Calculated properties

compound  symmetry  case  theory  remark  result
Bi6 O12 Ta1(112̄0) slab  R3̄  -  r²SCAN  on (11−20), nearest to O  r2SCAN activation energy for H₂ dissociation from the gas phase 0.7 eV; r²SCAN transition state energy for dissociative chemisorption of H₂ 0.70 eV
Cu4 Pd12 S7(111) slab  I4̄3m  -  r²SCAN  on the S side of (111), with the saddle 0.31 eV below the gas  r2SCAN activation energy for H₂ dissociation from the gas phase 0 eV
barium zincate(130) slab  Cmcm  -  r²SCAN  on (130), nearest to O and Zn  r2SCAN activation energy for H₂ dissociation from the gas phase 0.36 eV; H₂ dissociation barrier relative to the adsorbed molecule at the r2SCAN level 0.53 eV; r²SCAN transition state energy for dissociative chemisorption of H₂ 0.36 eV
La1 O1 Sb1 Zn1(102) slab  P4/nmm  -  r²SCAN  on (102), next to La and O  r2SCAN activation energy for H₂ dissociation from the gas phase 0.67 eV; H₂ dissociation barrier relative to the adsorbed molecule at the r2SCAN level 0.76 eV; r²SCAN transition state energy for dissociative chemisorption of H₂ 0.67 eV; dissociative chemisorption energy of H₂ with fragments on neighbouring sites at the r²SCAN level 0.55 eV
Rh5CuIn6  P-3m1  (11-20) surface  r²SCAN  on (11−20), nearest to Rh  r2SCAN activation energy for H₂ dissociation from the gas phase 0.06 eV
Ag1 As1 F6 S16(100) slab  C2/c  -  r²SCAN  on (100), next to S  r2SCAN activation energy for H₂ dissociation from the gas phase 1.63 eV; dissociative chemisorption energy of H₂ with fragments on neighbouring sites at the r²SCAN level 0.67 eV; r²SCAN transition state energy for dissociative chemisorption of H₂ 1.63 eV
Mg1 N1 Ni3(111) slab  Pm3̄m  -  r²SCAN  on (111), nearest to Ni  r2SCAN activation energy for H₂ dissociation from the gas phase 0.22 eV
wurtzite GaP  P63mc  (10-10) surface  r²SCAN  on (10−10), nearest to Ga and P  r2SCAN activation energy for H₂ dissociation from the gas phase 0.79 eV; dissociative chemisorption energy of H₂ with fragments on neighbouring sites at the r²SCAN level -0.21 eV; r²SCAN transition state energy for dissociative chemisorption of H₂ 0.79 eV
Li1 Pd2 Sc1 Te2(110) slab  P4̄m2  -  r²SCAN  on (110), with the saddle 0.05 eV below the gas  r2SCAN activation energy for H₂ dissociation from the gas phase 0 eV
In1 O5 Sr4(130) slab  I4  -  r²SCAN  on (130), with the saddle 0.02 eV below the gas  r2SCAN activation energy for H₂ dissociation from the gas phase 0 eV
Al2 C3 Cd4 Nb4 Ti2(0001) slab  P3̄m1  -  r²SCAN  on (0001), next to Cd  r2SCAN activation energy for H₂ dissociation from the gas phase 1.77 eV; dissociative chemisorption energy of H₂ with fragments on neighbouring sites at the r²SCAN level 1.00 eV; r²SCAN transition state energy for dissociative chemisorption of H₂ 1.77 eV
Ti9O2N4  P-3c1  (11-23) surface  the study of a molecule's splitting in DFT (r2SCAN, on a path from the gas that only a learned potential relaxed)  on (11−23)  r2SCAN activation energy for H₂ dissociation from the gas phase 0 eV
ZrSiSe  I4/mmm  (001) surface  r²SCAN  on the first side of (001), next to Se and Zr  r2SCAN activation energy for H₂ dissociation from the gas phase 2.07 eV; r²SCAN transition state energy for dissociative chemisorption of H₂ 2.07 eV; dissociative chemisorption energy of H₂ with fragments on neighbouring sites at the r²SCAN level 1.81 eV
Pt2 Rh5(0001) slab  R3̄m  -  r²SCAN  on (0001), nearest to Pt  r2SCAN activation energy for H₂ dissociation from the gas phase 0.05 eV
Ac1 As1 O1 Rh1(102) slab  P4/nmm  -  r²SCAN  on (102), next to Rh  r2SCAN activation energy for H₂ dissociation from the gas phase 0.16 eV; H₂ dissociation barrier relative to the adsorbed molecule at the r2SCAN level 0.26 eV; r²SCAN transition state energy for dissociative chemisorption of H₂ 0.16 eV; dissociative chemisorption energy of H₂ with fragments on neighbouring sites at the r²SCAN level 0.13 eV
Cu1 Ni1 Zn2(111) slab  P4/mmm  -  r²SCAN  on (111), nearest to Ni  r2SCAN activation energy for H₂ dissociation from the gas phase 0.21 eV